Simulation summary

- ScNbO4 [C2/m]: r²SCAN D_calc 4.08 g/cm³, signed distance to the hull of all other phases (positive above) 21 meV atom⁻¹, energy of cohesion 6.98 eV per atom
- Fe7Rh [Im-3m]: r²SCAN largest atom-resolved magnetic moment 2.95 μ_B, saturation magnetic polarisation Js 2.40 T, absolute spin polarisation at the Fermi level 69 %, energetic preference for ferromagnetism over the lowest-lying alternative ordering 176 meV per magnetic atom
- ordered In0.75Al0.25Bi [P-43m]: Boltzmann equation in r2SCAN off-diagonal fraction κOD/κL at 300 K (BTE, r2SCAN) 1.27 %, average phonon linewidth-to-frequency ratio at 300 K from the Boltzmann transport equation with r2SCAN 0.85 %
- MnZrO3 [R3c]: r2SCAN+U incompressibility 176 GPa